Computed values

DFT-HSE06 gives AgNbF6 in Fm-3m a theoretical Eg (direct) of 4.54 eV.

r2SCAN+U+rVV10 predicts that Bi3Fe2SbO10 in P21 has a formation energy of -1.55 eV per atom.